Ga5NPAs3 in Cm, no. 8, (010) face, 5.7 Å slab / SG4 / ionization energy: 5.20 eV
Mg2AgGaSe4 in I-42m, no. 121 / r²SCAN+rVV10 / average electron effective mass: 0.17 m_0
Zn7S4Se3 in R3, no. 146, Br incorporated on the Se sublattice, 1-in-6 replacement / SevenNet-l3i5+D3(BJ) (machine-learned potential) / energy of substitution: -0.01 eV
Ta2O5 (tantalum pentoxide) in Cmmm, no. 65, Se incorporated on the O sublattice (site 3 of 3), doped with 3.33% selenium / HISS / calculated widest band gap in the vicinity of the Fermi level: 2.964 eV / calculated E_LUMO − E_HOMO: 2.964 eV [experiment: undoped Ta2O5 (phase not stated): band gap = 3.9 eV]
ordered Ge0.375Si0.625 in I-42m, no. 121, neutral Ge-on-Si antisite (next to 3 Ge and 1 Si), Ge-rich environment, 64 atoms per supercell / DFT-LDA (remark: doubtful: it includes the strain energy of another functional's geometry) / E_f: -0.02 eV
SrRuSn3 in I4mm / PET-OMat-S (machine-learned potential) (remark: doubtful: the cell is unstable against strain in DFT) / elastic tensor component C44: 14.72 GPa / VRH Poisson's ratio: 0.367 / longitudinal sound speed in the polycrystalline material: 3.488 km/s / polycrystalline transverse sound velocity: 1.597 km/s / elastic-constant Debye temperature TD: 179.3 K
ScAg2ZnF7 in Imm2, no. 44, In incorporated on the Zn sublattice, 1-in-4 replacement / hybrid DFT (HSE06) (remark: doubtful: a missing or small moment may come from starting with too little spin, or none) / calculated widest band gap in the vicinity of the Fermi level: 2.268 eV / calculated E_LUMO − E_HOMO: 0.000 eV
ordered AlAs0.5Sb0.5 in R-3m, no. 166 / DFT (r2SCAN) / electronic density of states near the Fermi level (within about 0.4 eV): 0.329 states/eV per atom
MgCu2O3 in Pmmn, no. 59, C incorporated on the O sublattice (5-fold site), doped with 8.33% carbon / optPBE-vdW / electronic density of states near the Fermi level (within about 0.4 eV): 0.308 states/eV per atom
Cs2SnSb2 in C2/c, no. 15, Bi incorporated on the Sb sublattice, 1-in-12 replacement / DFT (PBEsol) / calculated widest band gap in the vicinity of the Fermi level: 0.577 eV / calculated E_LUMO − E_HOMO: 0.577 eV
SrZn2P2 in I4/mmm, no. 139, (101) face, 11.2 Å slab / DFT (PBEsol) / γ_surf: 0.70 J/m²
Ti2MnFe in Fm-3m, no. 225 / rev-vdW-DF2+SOC / magnetization M: 0.11 μB per atom
ordered GeS0.5Se0.5 in P2_1/c, no. 14 / r²SCAN+rVV10 / average electron effective mass: 0.27 m_0
Mg2CdHgSe4 in P3m1, no. 156, (11-20) face, 10.7 Å slab / HSEsol / calculated electronic band gap: 2.13 eV
AlB2-type manganese diboride / DFT (r2SCAN) / electronic density of states near the Fermi level (within about 0.4 eV): 0.146 states/eV per atom / maximum spin magnetic moment on a single atom: 3.052 μB [experiment: ordered moment = 2.6 μB (for Mn, 77 K)]
CaRhBi2 in P4/nmm, no. 129 / TM / electronic density of states near the Fermi level (within about 0.4 eV): 0.608 states/eV per atom